| crystal | space group | functional | electrons per atom (filled shells, H 1s) | band centre from the valence band top (filled shells, H 1s) [eV] | electrons per atom (filled shells, Cl 3p) | band centre from the valence band top (filled shells, Cl 3p) [eV] |
|---|---|---|---|---|---|---|
| RbMnCl3·2H2O | P-1 | r²SCAN+U | 0.4 | -7.87 | 5.7 | -1.96 |